Q: What does HISS give for Cu2Ag2Co3(100) [I4mm] (6.6 Å film)?
A: The calculated band gap is 0.00 eV.

Task: estimate the r²SCAN+rVV10 result for WZn2MgN4 [I-42m].
Answer: calculated widest gap near the Fermi level 2.675 eV and calculated gap between filled and empty levels 2.675 eV

Task: estimate the DFT-PBEsol result for La2SbSe(11-20) [R-3m] (4.4 Å film).
Answer: surface energy 0.93 J/m2

Q: What does hybrid DFT (HSE06) give for neutral Y on the Mn site in MnYBaS4 [P21/m] (28-atom cell, from the pure elements) (remark: doubtful: it includes the strain energy of another functional's geometry)?
A: The defect formation energy is -2.45 eV.